Calculated properties

At the TPSS level, Sn2Ge3Si7 [Cm] (remark: doubtful: it includes the strain energy of another functional's geometry) shows a heat of formation of 0.1 eV per atom. According to PET-MAD-S 1.6 (machine-learned potential), In<sub>5</sub>PBiSb<sub>3</sub> [R3m] has a heat of formation of -0.2 eV per atom. According to DFT (LDA), bismuth trifluoride (BiF<sub>3</sub>) [P6<sub>3</sub>/mmc] has a heat of formation of -2.5 eV per atom. Measurements on BiF3 (phase not stated) find a formation enthalpy of -909.2 kJ/mol (298.15 K). At the DFT-PBE level, PbMgTa<sub>2</sub>N<sub>4</sub> [I-4m2] shows a heat of formation of -0.2 eV per atom. At the DFT-r2SCAN level, La2NiZnSb4 [P-4m2] (remark: doubtful: it includes the strain energy of another functional's geometry) shows a heat of formation of -0.8 eV per atom. According to DFT-r2SCAN, ordered AlP<sub>0.75</sub>As<sub>0.25</sub> [Cm] (remark: doubtful: it includes the strain energy of another functional's geometry) has a heat of formation of -0.7 eV per atom. At the DFT-PBE level, B1 indium phosphide shows a heat of formation of 0.0 eV per atom. As measured, InP (F-43m) has a formation enthalpy of -88.7 kJ/mol (298 K). According to DFT (LDA), InGa3Se3S [P3m1] has a heat of formation of -0.6 eV per atom. At the r2SCAN+D3(BJ) level, TaSnS<sub>4</sub> [P2/m] shows a heat of formation of -0.9 eV per atom. According to DFT-PBE, TaNb3Bi4 [Pmm2] has a heat of formation of 0.4 eV per atom. At the optB88-vdW level, ordered CdS<sub>0.1</sub>Se<sub>0.9</sub> [Cm] (remark: doubtful: it includes the strain energy of another functional's geometry) shows a heat of formation of -0.6 eV per atom. At the SCAN level, ZrPtGe [F-43m] shows a heat of formation of -1.3 eV per atom. According to PET-OMat-S+D3(BJ) (machine-learned potential), YAlSe<sub>3</sub> [R-3c] has a heat of formation of -1.2 eV per atom. According to revPBE, W<sub>3</sub>Ag [P2/m] (remark: doubtful: it includes the strain energy of another functional's geometry) has a heat of formation of 0.5 eV per atom. According to DFT-PBEsol, TiFeO<sub>3</sub> [R3c] has a heat of formation of -2.3 eV per atom. In experiments on TiFeO3 (R-3), the formation enthalpy is -1246.4 kJ/mol (298 K). According to LAK, Heusler MnRh<sub>2</sub>Ge (remark: doubtful: it includes the strain energy of another functional's geometry) has a heat of formation of -0.6 eV per atom. According to PET-OMAD-S (machine-learned potential), ordered In<sub>0.25</sub>Ga<sub>0.75</sub>Sb [Pmm2] has a heat of formation of -0.1 eV per atom. At the r2SCAN+D3(BJ)-ATM level, HfNF [F-43m] (remark: doubtful: it includes the strain energy of another functional's geometry) shows a heat of formation of -2.6 eV per atom. According to r2SCAN+D3(BJ)-ATM, Mg<sub>5</sub>SnO<sub>6</sub> [Cm] (remark: doubtful: it includes the strain energy of another functional's geometry) has a heat of formation of -2.5 eV per atom. At the MACE-MPA-0 (machine-learned potential) level, MnZnSe<sub>2</sub> [P-6m2] shows a heat of formation of -0.5 eV per atom. At the r2SCAN+rVV10 level, Ni<sub>7</sub>AuIn<sub>4</sub> [P2/m] (remark: doubtful: it includes the strain energy of another functional's geometry) shows a heat of formation of -0.1 eV per atom. At the DFT (LDA) level, ordered Ge<sub>0.5</sub>Sn<sub>0.5</sub>O [P4/nmm] shows a heat of formation of -1.3 eV per atom. According to DFT-PBEsol, ordered In<sub>0.2</sub>Sc<sub>0.8</sub>N [I4/m] has a heat of formation of -1.6 eV per atom. At the DFT-PBEsol level, FePtNi<sub>6</sub> [Fm-3m] shows a heat of formation of -0.1 eV per atom. At the DFT-PBE level, LuGa<sub>2</sub>AlS<sub>6</sub> [R3] shows a heat of formation of -1.0 eV per atom. According to DFT-PBE, zinc-blende silicon carbide has a heat of formation of -0.3 eV per atom. When it is measured, the formation enthalpy is -62.7 kJ/mol (3C, 298 K). According to rev-vdW-DF2, Ge2BiSb3Se8 [C222] (remark: doubtful: it includes the strain energy of another functional's geometry) has a heat of formation of -0.2 eV per atom. At the DFT (LDA) level, WPtTe<sub>4</sub> [P2/m] (remark: doubtful: it includes the strain energy of another functional's geometry) shows a heat of formation of 0.0 eV per atom. At the PBE+U level, Li2V3TeO8 [P63mc] shows a heat of formation of -2.2 eV per atom. At the PBE+rVV10L level, Hf<sub>4</sub>CP<sub>4</sub> [I4/mmm] (remark: doubtful: it includes the strain energy of another functional's geometry) shows a heat of formation of -0.5 eV per atom. According to PBE+U, CoZr<sub>3</sub>O<sub>4</sub>F<sub>6</sub> [Fm-3m] has a heat of formation of -3.5 eV per atom. At the DFT-PBEsol level, ordered Mg<sub>0.25</sub>Cd<sub>0.25</sub>Zn<sub>0.5</sub>Te [Cm] shows a heat of formation of -0.5 eV per atom.